When a 2D form of bismuth(III) sulfide is calculated with PBEsol, the effective mass of electrons is 0.14 mₑ.
We ran r2SCAN on a sheet of GeTe (remark: doubtful) and found that its effective mass of electrons is 0.10 mₑ.
When Al6Ga4InN12Sc (#1) is calculated with LDA, the effective mass of electrons is 0.28 mₑ.
We ran PBEsol on Pb4HfZrSn2O12 (Amm2) and found that its effective mass of electrons is 0.43 mₑ.
We ran PBE on Ge2Sn3SiN8 (Pm) and found that its effective mass of electrons is 0.22 mₑ.
When Al5As3P2 (#160) is calculated with r2SCAN, the effective mass of electrons is 0.33 mₑ.
When SeTe3Zn4 (#215) is calculated with PBEsol, the effective mass of electrons is 0.09 mₑ.
We ran PBE on AlInO3 (#161) and found that its effective mass of electrons is 0.29 mₑ.
When InScSe3 (#156) is calculated with LDA, the effective mass of electrons is 0.16 mₑ.
When Ge2CO2 (I-4m2) is calculated with LDA (remark: doubtful: differences from other cells or methods may come from unequal k-meshes, smearings or other settings), the effective mass of electrons is 0.26 mₑ.
When Ba2STe (#123) is calculated with optB88-vdW, the effective mass of electrons is 0.33 mₑ.
We ran r2SCAN on a 2D form of 3R-MoSSe (#160) (1 layer) and found that its effective mass of electrons is 0.54 mₑ.